Simulation summary

RPBE ΔSCF on r2SCAN+rVV10 geometries run on bare TiN(100), surface Ti atom (bonded to 5 N, and to N of the adsorbate; level with the adsorbate-free surface's top heavy atom; one of 2 alike) beside the adsorbed product of the step HfCp(NMe2)3 → Hf(C5H5)(NMe2)2* + NMe2*, coverage 0.86 per nm² (remark: its lab check passed, but had no case like this; the program warned about the relaxation's electronic state; the product may have lower forms) finished: Ti 2p3/2 BE shift from the substrate signal = -0.03 eV
r2SCAN ΔSCF on r2SCAN+rVV10 geometries run on clean C54-TiSi₂(001), surface Ti atom (bonded to 8 Si, and to Xe of the adsorbate; 0.1 Å below the adsorbate-free surface's top heavy atom) beside reacted XeF2 (split into Xe (on Ti) and 2 × F (on Ti)), coverage 0.64 per nm² (remark: its lab check passed, but had no case like this; the thin slab distorts; the surface is metastable, as it has a lower form; other products may be lower) finished: Ti 2p3/2 BE shift from the substrate signal = 0.34 eV, initial-state contribution to the Ti 2p3/2 core-level shift relative to the substrate peak = 0.66 eV, Ti 2p3/2 XPS shift due to final-state effects, measured from the substrate's own peak = -0.32 eV
PBEsol ΔSCF on r2SCAN+rVV10 geometries run on bare rutile-phase TiO₂ (110) substrate, surface Ti atom (bonded to 5 O, and to N of the adsorbate; 1.1 Å below the adsorbate-free surface's top heavy atom) beside the adsorbed product of the step Hf(NMe2)4 → Hf(NMe2)3* + NMe2*, coverage 0.87 per nm² (remark: its lab check passed, but had no case like this; the product may have lower forms; less sure, as electrons probably drifted into a level that the hole pulls down; less sure for a transition metal in a compound) finished: Ti 2p3/2 BE shift from the substrate signal = 0.07 eV